Calculated properties

DFT-PBEsol predicts that AgCdCu₂ in P4/mmm (remark: doubtful) has a ⟨d_NN⟩ of 2.707 angstrom.
DFT-PBE gives HfN₂Ti in P4/mmm (+4.5% shear strain between [110] and [001]) a ⟨d_NN⟩ of 2.133 angstrom, a shortest N nearest-neighbour distance of 2.040 angstrom and a d_max from N to its first coordination shell of 2.342 angstrom.
DFT-PBEsol gives Ru₃Si₂Y in P6/mmm (-3% biaxial strain in the (0001) plane, other dimensions held) a ⟨d_NN⟩ of 2.489 angstrom, a shortest Si nearest-neighbour distance of 2.372 angstrom and a d_max from Si to its first coordination shell of 2.372 angstrom.
DFT-r2SCAN predicts that zinc pyroarsenate (Zn₂As₂O₇) in C2/m (+2% uniaxial strain along [010], other dimensions held) has a ⟨d_NN⟩ of 1.758 angstrom, a shortest O nearest-neighbour distance of 1.689 angstrom and a d_max from O to its first coordination shell of 1.719 angstrom.